Calculated properties

Task: estimate the r2SCAN with semicore states result for an O atom (bonded to 1 In, 1 Ga and 2 Zn at 1.83 to 2.14 Å) in InGaZnO4 (amorphous) (defect-free, quenched sample 5) (remark: such values missed their lab check; a learned potential made the glass).
Answer: quadrupole coupling C_Q of ¹⁷O -3.00 MHz